Computed values

MoP (P-6m2) (+0.8% uniaxial strain along [0001]) was studied in PET-OMAD-S (machine-learned potential), where its strain energy equals 0.769 meV/atom and its uniaxial stress σ (positive in tension) equals 2.158 GPa.
Within rev-vdW-DF2, CuAu-ordered GaAlAs2 (P-4m2) (+2.4% biaxial strain in the (110) plane) is found to have a strain energy of 8.244 meV/atom and a half-trace of the in-plane stress tensor (compression negative) of 2.342 GPa.
Within PET-OMat-S (machine-learned potential), AlSb (aluminum antimonide) (under uniaxial strain of +3% in the [001] direction) is found to have a strain energy of 4.578 meV/atom and a uniaxial stress σ (positive in tension) of 1.633 GPa.
Within PBE+D3(BJ), CdZnSe2 (P-4m2) (-3% uniaxial strain along [001], other dimensions held) is found to have a strain energy of 5.756 meV/atom and a uniaxial stress σ (positive in tension) of -2.320 GPa.
rutile-type iridium oxide ((001) biaxial strain, ε = +2.4%) was studied in SevenNet-l3i5 (machine-learned potential), where its strain energy equals 13.34 meV/atom and its half-trace of the in-plane stress tensor (compression negative) equals 7.795 GPa.
Within rigid-ion Morse (force field), MgO (magnesium oxide) (+3.38% shear deformation between [001] and [110]) is found to have a strain energy of 3.572 meV/atom and a τ of 3.555 GPa.
InAlO3 (No. 160) ((0001) biaxial strain, ε = -1.5%) was studied in rev-vdW-DF2, where its strain energy equals 6.022 meV/atom and its half-trace of the in-plane stress tensor (compression negative) equals -5.593 GPa.
Within PET-OMAD-S (machine-learned potential), ScAuGe (No. 186) ((0001) biaxial strain, ε = -0.5%) is found to have a strain energy of 0.808 meV/atom and a half-trace of the in-plane stress tensor (compression negative) of -1.437 GPa.
Within MACE-MPA-0 (machine-learned potential), hexagonal tantalum diboride (+1.8% shear deformation between [1-100] and [0001]) is found to have a strain energy of 2.683 meV/atom and a τ of 5.174 GPa.
Within PET-MAD-S 1.6 (machine-learned potential), ScInN2 (No. 115) ((001) biaxial strain, ε = -1%) is found to have a strain energy of 1.283 meV/atom and a half-trace of the in-plane stress tensor (compression negative) of -1.380 GPa.
Within PBEsol, Mg3Sb2 (magnesium antimonide) (No. 164) (under uniaxial strain of -1% in the [11-20] direction) is found to have a strain energy of 0.429 meV/atom and a uniaxial stress σ (positive in tension) of -0.531 GPa.
Within MEAM (force field), CsCl-type PdCu ((110) plane strained biaxially by +3%, remaining dimensions unchanged) is found to have a strain energy of 24.09 meV/atom and a half-trace of the in-plane stress tensor (compression negative) of 9.268 GPa.
Within MS2, GaBAs2 (No. 115) ((001) biaxial strain, ε = +2%) is found to have a strain energy of 9.605 meV/atom and a half-trace of the in-plane stress tensor (compression negative) of 4.287 GPa.
Within PET-MAD-S 1.6 (machine-learned potential), GaBP2 (P-4m2) (-0.5% biaxial strain in the (001) plane) is found to have a strain energy of 0.552 meV/atom and a half-trace of the in-plane stress tensor (compression negative) of -1.147 GPa.
Within PET-MAD-S 1.6 (machine-learned potential), SrMg2N2 (No. 164) (under uniaxial strain of -1.6% in the [11-20] direction) is found to have a strain energy of 2.017 meV/atom and a uniaxial stress σ (positive in tension) of -2.795 GPa.
Within WC, AlN (aluminum nitride) ((0001) biaxial strain, ε = +1.2%) is found to have a strain energy of 4.131 meV/atom and a half-trace of the in-plane stress tensor (compression negative) of 5.131 GPa.
Within PET-MAD-S 1.6 (machine-learned potential), phi-AgIn2 (No. 140) ((001) plane strained biaxially by +1%, remaining dimensions unchanged) is found to have a strain energy of 1.656 meV/atom and a half-trace of the in-plane stress tensor (compression negative) of 1.157 GPa.
Within GFN1-xTB (tight binding), GaAl2P3 (No. 119) (under uniaxial strain of +1.6% in the [001] direction) is found to have a strain energy of 1.176 meV/atom and a uniaxial stress σ (positive in tension) of 1.103 GPa.
rock-salt lanthanum monosulfide ((001) plane strained biaxially by +3%, remaining dimensions unchanged) was studied in PET-MAD-S 1.6 (machine-learned potential), where its strain energy equals 29.16 meV/atom and its half-trace of the in-plane stress tensor (compression negative) equals 5.495 GPa.
Ca3NSb (Pm-3m) (-3% biaxial strain in the (111) plane) was studied in PBE+D4, where its strain energy equals 19.69 meV/atom and its half-trace of the in-plane stress tensor (compression negative) equals -4.868 GPa.
rock-salt strontium sulfide ((111) biaxial strain, ε = +1.5%) was studied in LDA, where its strain energy equals 3.530 meV/atom and its half-trace of the in-plane stress tensor (compression negative) equals 1.440 GPa.
Within MACE-MPA-0+D3(BJ) (machine-learned potential), GaBNP (P3m1) (+3.6% biaxial strain in the (0001) plane, other dimensions held) is found to have a strain energy of 24.69 meV/atom and a half-trace of the in-plane stress tensor (compression negative) of 8.767 GPa.
beta-silicon carbide (under uniaxial strain of +4.5% in the [111] direction, other dimensions fixed) was studied in vdW-DF-cx, where its strain energy equals 33.26 meV/atom and its uniaxial stress σ (positive in tension) equals 21.42 GPa.
Within PBEsol, GaAlBAs3 (No. 156) ((11-20) biaxial strain, ε = +1%) is found to have a strain energy of 2.263 meV/atom and a half-trace of the in-plane stress tensor (compression negative) of 1.827 GPa.